| formula | space group | method | result |
|---|---|---|---|
| Ga5P2As2Sb | R3m | GFN1-xTB (tight binding) | volume 24.3 Å³/atom |
| orthorhombic TaWRe$_{2}$P$_{4}$ | Amm2, orthorhombic | AM05 | density of states within about 0.2 eV of the Fermi level 0.490 states/eV per atom |